Simulation summary

We ran r2SCAN+U on hexagonal LaUCl6 [P-6, no. 174] and found that its electron effective mass along c is 46 m_0.
We ran r²SCAN on orthorhombic Nb5Cu [Cmmm, no. 65] and found that its DOS at E_F is 1.04 per eV per atom.
When trigonal SrHgCdF6 [P-31c, no. 163] is calculated with r²SCAN, the Cd–F nearest-neighbor distance is 2.23 Å, the Hg–F nearest-neighbor distance is 2.31 Å and the Sr–F nearest-neighbor distance is 2.44 Å.
When monoclinic TlScGeSe3 [P21/m, no. 11] is calculated with r2SCAN+rVV10, the ΔE_f is -1.04 eV/atom.
We ran r2SCAN+rVV10 shifted to the HSE06 gap on triclinic YVSe2S2 [P-1, no. 2] and found that its calculated onset–gap separation (E_onset − E_gap) is 0.37 eV, its lowest photon energy with direct absorption coefficient α_dir ≥ 10 μm⁻¹ is 2.40 eV, its α_direct at λ = 589 nm is 1.3 per μm and its ideal solar cell efficiency for a 0.5 μm thick absorber with direct absorption only is 18.3 %.
We ran r2SCAN+rVV10 on rhombohedral Ca2BiS [R-3m, no. 166] and found that its mean atomic volume is 27.4 Å³/atom.
When hexagonal YIrSb [P-62m, no. 189] is calculated with r²SCAN, the Ir–Sb nearest-neighbor distance is 2.75 Å and the Y–Ir nearest-neighbor distance is 2.95 Å.
When monoclinic CsRhPuS3 [P21/m, no. 11] is calculated with r2SCAN+rVV10, the Rh spin moment magnitude (with SOC) is 0.26 Bohr magnetons and the Pu spin moment magnitude (with SOC) is 4.15 Bohr magnetons.
When tetragonal PdCu2Au [P4/mmm, no. 123] is calculated with r²SCAN, the partial DOS of Pd 4d states at E_F per eV and Pd atom is 0.17, the partial DOS of Cu 3d states at E_F per eV and Cu atom is 0.12 and the partial DOS of Au 5d states at E_F per eV and Au atom is 0.065.
When orthorhombic K4SnO3 [Pbca, no. 61] is calculated with r²SCAN, the energy above hull (E_hull) is 0.0 meV/atom, the energy of cohesion is 3.38 eV/atom, the density is 3.13 g/cm³ and the E_form (SOC) is -1.478 eV/atom.
When BaAu2SnGe [P4/nmm] is calculated with r²SCAN, the mean atomic volume is 24.6 Å³/atom.
When monoclinic Ba4PtSBr2 [P2/m, no. 10] is calculated with r2SCAN+rVV10, the mean net atomic charge of Ba from Bader analysis is 1.30 e, the mean net atomic charge of Pt from Bader analysis is -1.95 e, the mean net atomic charge of S from Bader analysis is -1.50 e and the mean net atomic charge of Br from Bader analysis is -0.88 e.
We ran r2SCAN+rVV10 on monoclinic MgPu2Cl6 [C2/m, no. 12] and found that its Pu spin moment magnitude (with SOC) is 4.98 Bohr magnetons and its total spin magnetic moment with spin-orbit coupling is 11.74 μB per formula unit.
We ran r2SCAN + SOC on monoclinic Cs2Hg3Cl8 [C2/m, no. 12] and found that its spin splitting of the valence band is 0.00 meV, its k-linear spin-splitting coefficient of the valence band is 0.00 eV Å, its spin splitting Δ_CB is 0.00 meV and its spin-splitting parameter α of the conduction band is 0.00 eV Å.
When monoclinic ZnPaBr6 [C2/m, no. 12] is calculated with r2SCAN+rVV10 shifted to the HSE06 gap, the calculated onset–gap separation (E_onset − E_gap) is 1.69 eV, the lowest photon energy with direct absorption coefficient α_dir ≥ 10 μm⁻¹ is 5.30 eV, the α_direct at λ = 589 nm is 0.00 per μm and the ideal solar cell efficiency for a 0.5 μm thick absorber with direct absorption only is 1.3 %.
When Sr3PtSn3 [C2/m] is calculated with r²SCAN, the plasma frequency is 2.71 eV, the r.m.s. Fermi speed is 5.15 ×10⁵ m/s, the ρ_0λ product is 36.6 ×10⁻¹⁶ Ω m², the minimum plasma frequency is 1.80 eV, the highest plasma frequency ω_p in any direction is 3.64 eV and the ρλ product along the best axis is 21.1 ×10⁻¹⁶ Ω m².